Simulation summary

RbSn4P3O12 (#219)
functional: DFT (r2SCAN)
E_f: -2.12 eV atom⁻¹

stishovite (SiO2) (P42/mnm), (001) surface, 4.0 Å film
functional: SevenNet-l3i5 (machine-learned potential)
γ_surf: 2.77 J m⁻²
lab value: SiO2 (phase not stated): mean surface energy = 0.3 J/m²

MoW5 intermetallic (#65), (010) surface, 6.7 Å film
functional: DFT-PBE
theoretical bandgap energy: 0.00 eV

Ga4Al2AsN3P2 (#5)
functional: PBEsol+D3(BJ)
remark: doubtful: it includes the strain energy of another functional's geometry
E_f: -0.45 eV atom⁻¹

Ga2TeSe (P3m1), sheet, 2 layers
functional: r2SCAN+D3(BJ)
remark: doubtful
VBM depth below vacuum: 5.04 eV

thortveitite-type Sc2Si2O7, point defect Hf_Sc, 1 in 6
functional: DFT-PBEsol
cell length a: 6.511 Å
lattice parameter b: 8.522 Å
lattice parameter c: 4.718 Å
average bond length at the dopant site (6 nearest neighbors): 2.088 Å
per-atom volume change ΔV/V_0: 1.066 %

Ti2BC (#11), (010) surface, 9.1 Å film
functional: DFT (r2SCAN)
theoretical bandgap energy: 0.00 eV

InAlO3 (R3c), (11-20) surface, 7.8 Å film
functional: DFT-PBE
E_vac − E_CBM: 4.84 eV

MoCr2Si6 (molybdenum chromium silicide) (#21), neutral point defect V_Cr, 36-atom cell
functional: DFT-PBEsol
theoretical E_gap (HOMO-LUMO): 0.000 eV

TaZrCu intermetallic (#107), (100) surface, 5.8 Å film
functional: PET-MAD-S 1.6 (machine-learned potential)
γ_surf: 2.12 J m⁻²

TaWMo2Se8 (tantalum tungsten molybdenum selenide) (#25), neutral point defect V_Se (next to 2 Mo and 1 Ta), 24-atom cell
functional: GFN1-xTB (tight binding)
electronic DOS in a window of about ±0.4 eV centered on the Fermi energy: 0.225 states/eV per atom

AgCuIn6 intermetallic (#12), (110) surface, 3.9 Å film
functional: DFT-PBEsol
electronic DOS in a window of about ±0.2 eV centered on the Fermi energy: 0.464 states/eV per atom

SnSeS, 2D slab
functional: DFT-PBEsol
remark: doubtful
VBM depth below vacuum: 6.33 eV

Ge, neutral point defect H_i, 54-atom cell
functional: DFT-PBEsol
maximum host-atom displacement Δr_max: 0.440 Å

GeSiO4 (Cmmm), (010) surface, 9.2 Å film
functional: DFT (LDA)
E_vac − E_CBM: 5.72 eV

rock-salt AgCl (#225), (110) surface, 11.9 Å film
functional: hybrid DFT (HSE06)
theoretical bandgap energy: 2.56 eV
lab value: bulk AgCl (Fm-3m): band gap = 3.2 eV (indirect)

In5GaTe5Se, 2D slab
functional: DFT-PBEsol
average distance from each atom to its closest neighbor: 2.721 Å
distance between the outermost atomic planes: 5.675 Å
cell length a: 4.197 Å
lattice parameter b: 21.78 Å
mean bond length at the Se site for 3-fold coordination: 2.599 Å
mean bond length at the Te site for 3-fold coordination: 2.816 Å

Si3Ge (#5)
functional: DFT (r2SCAN)
ρ: 3.443 g/cc
average distance from each atom to its closest neighbor: 2.392 Å
cell length a: 8.139 Å
lattice parameter b: 8.111 Å
lattice parameter c: 6.878 Å
conventional unit cell angle β: 90.30 degrees

orthorhombic MgSiN2 (Pna21), C substituting for N (site 1 of 2), 1 in 16
functional: DFT-PBEsol
net spin magnetization integrated over the cell: 1 Bohr magnetons
maximum local spin moment: 0.302 Bohr magnetons

NaLaZr2O6 (Cmmm)
functional: DFT-PBE
E_f: -3.13 eV atom⁻¹

Sc2AlBiO6 (scandium aluminum bismuth oxide) (#146)
functional: MACE-MPA-0 (machine-learned potential)
E_f: -2.91 eV atom⁻¹

corundum-type In2O3 (#167), (0001) surface, 7.4 Å film
functional: PBE0@PBE
E_vac − E_CBM: 4.62 eV
lab value: In2O3 (Ia-3): electron affinity = 4.5 eV

SiGe (#44), (100) surface, 5.9 Å film, hydrogen-capped
functional: DFT-PBE
remark: doubtful: it includes the strain energy of another functional's geometry
surface formation energy with respect to the bulk and H2 molecules: 0.125 J m⁻²

Zn2PBr (#156), point defect As_P, 1 in 9
functional: DFT (r2SCAN)
substitutional energy: 0.16 eV